According to r2SCAN meta-GGA, SrRhZn3 (space group C2/m) has an energy of formation of -0.37 eV per atom.
According to r2SCAN meta-GGA, Cs2RbCdF6 (space group Fm-3m) has an energy of formation of -2.54 eV per atom.
According to r2SCAN meta-GGA, Hf2FeCo2 (space group Immm) has an energy of formation of -0.23 eV per atom.
At the r2SCAN meta-GGA level, CaLa2Y (space group R-3m) shows an energy of formation of 0.04 eV per atom.